First-principles data

crystal & system & method & remark & gas-phase electronic energy term in the Gibbs free energy barrier ΔG‡ at 25 °C [kJ mol⁻¹] & implicit solvation term in ΔG‡ (25 °C) [kJ mol⁻¹] & zero-point correction to the Gibbs free energy barrier at 25 °C [kJ mol⁻¹] & thermal enthalpy contribution to the Gibbs free energy of activation at 25 °C [kJ mol⁻¹] & entropic contribution (−TΔS‡) to the Gibbs free energy of activation at 25 °C [kJ mol⁻¹] \\
\hline
attack by H₂O₂, with retention of its O–O bond, that ruptures the Ge–O bond of a Ge(OGeH₃)₂(OH)-OGeH₃ cluster representing GeO₂ in aqueous medium & 3 further explicit waters, etchant at 1 mol/L, associative path & ωB97M-V/SMD//B3LYP-D4 & this method missed its lab check & -75.9 & 72.4 & 10.1 & -6.7 & 70.2 \\
H₃PO₄-mediated Si–O bond scission in the SiO₂ model cluster SiF₃-OSi(OH)₃ in water & 6 further explicit waters, etchant at 1 mol/L, associative path & ωB97M-V/SMD//B3LYP-D4 & this method missed its lab check; a lower path may exist & 8.4 & -47.3 & 11.4 & -5.7 & 71.4 \\